DFT results

chalcopyrite CuBSe2 (I-42d) by phonons at Γ and the response to a field (r²SCAN) -> static permittivity, as AMSET was given it 9.9, polar phonon's effective energy 46 meV
rhombohedral Bi2TeS2 (R3m) by phonons at Γ and the response to a field (r²SCAN+rVV10) -> static permittivity, as AMSET was given it 62.3, polar phonon's effective energy 26 meV
orthorhombic Li4Ca3P4 (Immm) by phonons at Γ and the response to a field (r²SCAN) -> static permittivity, as AMSET was given it 18.0, polar phonon's effective energy 35 meV
trigonal MgHgSeS (P3m1) by phonons at Γ and the response to a field (r²SCAN+rVV10) -> static permittivity, as AMSET was given it 11.9, polar phonon's effective energy 22 meV
Na2ZnPtO4 (P2/c), temperature: 600, bands: hse06, carriers: holes, doping: 19 by phonons at Γ and the response to a field (r²SCAN) -> static permittivity, as AMSET was given it 9.8, polar phonon's effective energy 49 meV
tetragonal CuCd2GaTe4 (I-4), temperature: 300, bands: hse06, carriers: holes, doping: 19 by phonons at Γ and the response to a field (r²SCAN+rVV10) -> static permittivity, as AMSET was given it 12.0, polar phonon's effective energy 20 meV